Simulation summary

We ran r2SCAN ΔSCF on a vacancy on the oxygen sublattice adjacent to hydrogen at an interstitial site in MgO (charge +1, atom: Mg with 5 O at 2.02 to 2.08 Å, 2.2 Å from the defect) (remark: such values missed their lab check, which had only other elements; the H fills the vacancy; the frozen core may make Mg's shifts 10 to 20% too large) and found that its core-level Mg 2p binding-energy shift (relative to the perfect crystal) is 0.59 eV, its initial-state part of the Mg 2p shift (relative to the perfect crystal) is 0.64 eV and its final-state (screening) part of the Mg 2p shift (relative to the perfect crystal) is -0.05 eV.